B2GP-PLYP-D3(BJ)//ωB97X-D3(BJ) gives the gas-phase dissociative electron attachment e⁻ + TaCl4(NHtBu) → TaCl4 + NHtBu⁻ (remark: not checked against measurements) a thermochemical threshold Eth(0 K) of 2.94 eV. ωB97M-V//ωB97X-D3(BJ) predicts that the gas-phase dissociation CuCl(NH2)⁺ (rearranged) → CuCl + NH2⁺ (remark: not checked against measurements; the double hybrid and the other functionals disagree) has a ΔE_diss(0 K) of 4.34 eV. HSE06-D3(BJ)//r2SCAN+rVV10 with a ωB97M-V cluster correction gives the etch step (*Si)SiCl3 + Cl(g) → *Si• + SiCl4(g) (Cl• breaking the last Si-Si back bond; once the site has reacted with 2 Cl2) on dimer-reconstructed Si(100)-(2×1) surface with each dimer atom capped by one Cl (1.18 nm² cell) (remark: not checked against measurements; includes the strain of a crowded layer; without the halogen atom's spin-orbit coupling) a ΔE_ads before reaction (negative if bound) of -0.22 eV. r2SCAN+rVV10 gives MoOCl4 over a complete fcc-hollow H adlayer on Co(0001) (coverage 1.19 per nm², intact) (remark: not checked against measurements) a binding energy to the surface (negative if bound) of -1.04 eV. harmonic transition-state theory on r2SCAN+rVV10//rev-vdW-DF2 gives NH2* ⟶ NH* + H* at the Ni-terminated (100) facet of δ-phase Ni2Si (lattice constants b < a < c) (remark: the same calculation in rev-vdW-DF2 missed its lab check on barriers) a lg(k_fwd/s⁻¹) at 200 °C of -2.6, a lg(k_fwd/s⁻¹) at 300 °C of 0.2, a lg(k_fwd/s⁻¹) at 400 °C of 2.1 and a log10 kb (s⁻¹ per site, unit coverages) at 300 °C of 4.6. r2SCAN on r2SCAN+rVV10 geometries predicts that reacted NF3 (split into FN (on Cu) and 2 × F (on Cu)) on adsorbate-free Cu (111) facet (coverage 1.14 per nm²) (remark: other products may be lower) has a WF after adsorption of 5.60 eV. DFT (r2SCAN) gives bulk GaAs (F-43m) in which 3.12% of the arsenic sites are occupied by carbon (impurity density 6.9×10²⁰ cm⁻³) (periodic array of neutral dopants, at the undoped r2SCAN lattice, no spin-orbit coupling) (remark: not checked against measurements) a Fermi level penetration into the valence band (rigid bands of the pure host, same hole density) of 0.225 eV and a Fermi-level density of states N(EF) for the same number of holes in rigid host bands of 4.7e+21 per eV per cm³. rev-vdW-DF2 gives the dissociation of adsorbed CH2C(O)CHC(CH2)O into adsorbed CH2CCHC(CH2)O and O on Ni/Si-terminated NiSi(010) (b < a < c setting) (remark: this method missed its lab check) an activation energy from the adsorbed reactant of 1.42 eV. rev-vdW-DF2 predicts that coherently strained Ir on Co(0001) (remark: the same calculation in r2SCAN+rVV10 missed its lab check on wetting) has an energy change per atom on transferring metal from its unstrained bulk to monolayer 1 (negative when it wets) of 0.43 eV, a film growth energy per atom for monolayer 2, referenced to the relaxed bulk metal of 0.97 eV, a film growth energy per atom for monolayer 3, referenced to the relaxed bulk metal of 0.83 eV, a formation energy of the first monolayer per unit area, from the bulk metal and the bare substrate of 1.30 J m-2, an energy released per atom on forming the first monolayer from free gas-phase atoms (positive if exothermic) of 7.28 eV and a ΔE_bury per atom (first ML beneath one substrate layer) of 0.35 eV. HISS gives an interstitial O2 molecule in amorphous In-Zn oxide (In:Zn = 2:1) (remark: a learned potential made the glass; not checked against measurements, and a related check on crystals missed) a standard deviation over sites beside voids of the effective correlation energy U of 0.54 eV. LAK on r2SCAN geometries gives an O atom (bonded to 2 In, 1 Ga and 1 Zn at 1.85 to 2.38 Å) in low-density a-InGaZnO4 model with ρ = 5.24 g·cm⁻³ (defect-free, quenched sample 5) (remark: such values missed their lab check; a learned potential made the glass) a ¹⁷O quadrupolar coupling constant C_Q of 3.83 MHz. RPBE gives interstitial O at the Σ7 (321)[-111] symmetric tilt grain boundary in CsCl-type RuAl (one solute atom per 1.00 nm²) (remark: not checked against measurements) a ΔE_seg for the preferred segregation site, vs an interstitial site in bulk RuAl (<0 = bound) of -1.04 eV. r2SCAN-D4//ωB97X-D3(BJ) predicts that the electron-induced loss of a singly charged iodine cation from gas-phase SnH2I2 leaving neutral SnH2I and 2 free electrons (remark: not checked against measurements) has a thermochemical threshold Eth(0 K) of 12.96 eV. one-shot HSE06 on r2SCAN+rVV10 orbitals and geometries gives a free-standing (100) slab of monoclinic (P21/c) HfO2 with 6 cation layers (bare) (remark: this method missed its lab check; the k-mesh can miss a band edge) an E_vac − E_VBM(bulk) averaged over both surfaces of 8.67 eV. ωB97X-D3(BJ) predicts that gaseous MoH2Cl3⁻ (triplet, anion of: trichlorodihydridomolybdenum) has a zero-point energy of 0.463 eV, a lowest harmonic frequency of 40 1/cm and a maximum harmonic vibrational wavenumber of 2023 1/cm. binary-encounter-Bethe (BEB) theory on Hartree-Fock orbitals with an ωB97M-V threshold gives gaseous ZrMeCl2 (name: dichloro(methyl)zirconium) (remark: not checked against measurements; Hartree-Fock's electronic state may differ from DFT's) a peak electron-impact total ionization cross section (TICS) of 13.6 Å² and an energy of the electron-impact ionisation cross-section maximum of 70 eV. r2SCAN-D4//ωB97X-D3(BJ) predicts that the gas-phase dissociative electron attachment e⁻ + 4-MeC6H4NH2 → C7H8N⁻ (SMILES Cc1ccc([NH])cc1) + H (parent molecule: 4-methylaniline) (remark: not checked against measurements) has a thermochemical threshold Eth(0 K) of 2.25 eV. ωB97M-V//ωB97X-D3(BJ) predicts that the gas-phase dissociative ionization e⁻ + SiF(NMe2) → Si(NMe2) + F⁺ + 2 e⁻ (remark: not checked against measurements) has a thermochemical threshold Eth(0 K) of 23.84 eV. RPBE//rev-vdW-DF2 gives the reaction AlH3Cl* → AlH3* + Cl* on Ru(0001) (remark: this method puts whole depositions too far uphill) a reaction energy E_rxn, non-interacting separate adsorbates of 0.65 eV. optB88-vdW//rev-vdW-DF2 predicts that an adlayer of CO on Si-terminated ZrSi2(021) (axes c < a < b) (0.92 nm² cell) (remark: not checked against measurements) has an integral adsorption energy per adsorbate at 1.1 nm⁻² (negative if bound) of -1.12 eV, an integral adsorption energy per adsorbate at 4.4 nm⁻² (negative if bound) of -1.11 eV, an integral adsorption energy per adsorbate at 6.6 nm⁻² (negative if bound) of -1.10 eV, an integral adsorption energy per adsorbate at 8.7 nm⁻² (negative if bound) of -0.92 eV and an integral adsorption energy per adsorbate at 10.9 nm⁻² (negative if bound) of -0.77 eV. DFT (r2SCAN) gives the O_i–O_i pair in hexagonal lanthanum(III) oxide (P-3m1) (in its lowest form at each charge) (remark: not checked against measurements) a lowest principal value of the force dipole tensor at defect charge q = -2, Fermi level at the top of the valence band (positive when it dilates the crystal) of 11.4 eV, an intermediate principal component of the defect elastic dipole in charge state -2, Fermi energy at the valence-band maximum, positive for a defect that expands the host of 22.3 eV and a maximum eigenvalue of the elastic dipole tensor Pij for q = -2 and EF = E_VBM (positive = expansive) of 24.8 eV. DD-RSH-CAM predicts that an Al_Mo center in molybdenite (molybdenum(IV) sulfide) (P63/mmc) (remark: this method missed its lab check) has a highest stable charge state of 0.00 e. optB88-vdW//r2SCAN+rVV10 gives the reaction [C6H4N3]* + Hf(NMe2)4 → NMe2* + [C6H4N3]Hf(NMe2)3 (Hf(NMe2)4 = tetrakis(dimethylamido)hafnium) at a full inhibitor layer of benzotriazole (bound by benzotriazole + NH2* → C6H4N3* + NH3; 3.4 per nm²) on a-Si3N4 with an areal density of 4.3 per nm² for NH2 and 4.3 per nm² for NH (1.16 nm² cell) (remark: not checked against measurements; from a constrained structure, not a true saddle; its edge-sharing tetrahedra may be unusually reactive; one patch of a glass that a learned potential made; the slab has a lower form) a transition-state energy referenced to the reactants at infinite separation of 2.24 eV and an Ea from the adsorbed state of 3.19 eV. LAK on r2SCAN geometries gives an O atom (bonded to 4 Zn; 3.14 Å from the defect) at an O vacancy (charge 0; the missing O was bonded to 1 In and 4 Zn; nearest metals Zn at 1.7 Å, Zn at 1.7 Å, In at 2.3 Å, Zn at 2.3 Å and Zn at 2.4 Å) in amorphous In-Zn oxide (In:Zn = 1:5) (remark: such values missed their lab check; a learned potential made the glass; it may ionize in a larger cell; the sign means little, as η is near 1) a ¹⁷O quadrupolar coupling constant C_Q of -2.33 MHz. LAK + Boltzmann transport with a constant relaxation time gives NbSiAs (P4/nmm) (r2SCAN structure) (remark: the same calculation in r2SCAN missed its lab check on Hall coefficients for a constant mean free path; the mean Hall coefficient's sign depends on the scattering that is assumed) an ordinary low-field Hall coefficient RH for B ∥ a at 295 K (negative for electrons) of -12.2 ×10⁻¹⁰ m³/C, a low-field ordinary Hall coefficient RH at 295 K for B ∥ c of -13.0 ×10⁻¹⁰ m³/C and an orientation-averaged normal Hall coefficient at 295 K (low field, negative for n-type conduction) of -12.5 ×10⁻¹⁰ m³/C. r2SCAN+rVV10 predicts that the reaction O(surface) + 2 HF(g) → 2 F(surface) + H2O(g) on reconstructed bare β-Ga2O3(010) after substitution of F for O (0.7 O sites per nm², 2 F per site) (1.37 nm² cell) (remark: not checked against measurements; a rebuilt layer, which a real surface needn't reach) has a cumulative average reaction energy up to this coverage, starting from zero of -2.51 eV. ωB97M-V//ωB97X-D3(BJ) predicts that H⁻ formation from gaseous TiH2F by electron-induced ion-pair dissociation, leaving TiHF⁺ (remark: not checked against measurements; an electronic state is unsure) has a thermochemical threshold Eth(0 K) of 9.52 eV. optB88-vdW//r2SCAN+rVV10 gives bis(ethylcyclopentadienyl)ruthenium adsorbed on a full inhibitor layer of butylphosphonic acid (bound by BuPO3H2 + OH* → PC4H10O3* + H2O; 1.4 per nm²), less one molecule per cell, on OH-terminated a-WO3 (4.1 OH/nm²) as a model for tungsten native oxide (1.46 nm² cell) (remark: not checked against measurements; one patch of a glass that a learned potential made) a ΔE_ads for the molecularly adsorbed state (negative = stable) of -1.65 eV. r2SCAN + a Boltzmann size-effect model gives ordered PtCd0.5Zn0.5 (P4/mmm) ((100) top surface, current along [010], single crystal with fully diffuse surfaces) (remark: not checked against measurements; its bulk resistivity comes from a calculation that missed its lab check) a square-wire resistivity at 295 K and 5 nm linewidth of 36.3 μΩ-cm, a square-wire resistivity at 295 K and 10 nm linewidth of 20.4 μΩ-cm and a square-wire resistivity at 295 K and 20 nm linewidth of 12.1 μΩ-cm. RPBE//rev-vdW-DF2 gives the reaction Cu(acac)2* → Cu(CH3C(O)CHC(CH2)O)(acac)* + H* on Al-terminated θ-CuAl2(001) (acac: acetylacetonate) (remark: this method puts whole depositions too far uphill; a bond is so stretched that an adsorbate may be little more than its pieces; the surface itself rearranges) a reaction energy E_rxn, non-interacting separate adsorbates of -0.52 eV. rev-vdW-DF2 gives the bond scission of adsorbed CHCHCHCH(C)O that gives CHCCHCH(C)O* and H* on molybdenum (111) a transition-state C–H bond length for the bond being broken of 1.70 Å, a TS imaginary mode frequency with a frozen slab (absolute value) of 837 1/cm, a q_Bader(ads) at the TS of -2.70 e and a ZPE correction to the forward barrier of -0.17 eV. transition-state theory on RPBE with PBEsol's prefactor predicts that a single Cu adatom on Rh(110) (remark: the same calculation in r2SCAN+rVV10 missed its lab check on barriers; the prefactor is assumed, and may be tenfold off) has a site-exchange rate per path with a top-layer atom, 25 °C of 0.0010 s⁻¹, a site-exchange rate per path with a top-layer atom, 100 °C of 1.3 s⁻¹, a site-exchange rate per path with a top-layer atom, 250 °C of 4300 s⁻¹ and a site-exchange rate per path with a top-layer atom, 400 °C of 390000 s⁻¹.